DFT results

According to DFT-r2SCAN, monoclinic PtBaAs2O8 (C2/m, No. 12) (remark: doubtful: two programs disagree under PBEsol) has a mean nearest-neighbour (NN) spacing of 1.805 Å.
According to DFT-r2SCAN, tetragonal Al4Ga3InSr2Ba2 (I4mm, No. 107) (+4.5% shear strain between [110] and [001]) has a mean nearest-neighbour (NN) spacing of 2.931 Å, a smallest first-neighbour distance of indium of 2.852 Å and a d_max from In to its first coordination shell of 2.898 Å.
At the DFT-r2SCAN level, InGaTe (P3m1) (+2% uniaxial strain along [0001], other dimensions held) shows a mean nearest-neighbour (NN) spacing of 2.955 Å, a smallest first-neighbour distance of indium of 3.035 Å and a d_max from In to its first coordination shell of 3.177 Å.
At the DFT-r2SCAN level, MgZn2SSe2 (Cm) (on the lattice of CdZn2SSe2) shows a mean nearest-neighbour (NN) spacing of 2.426 Å and an average Mg-site bond length (4 nearest neighbors) of 2.554 Å.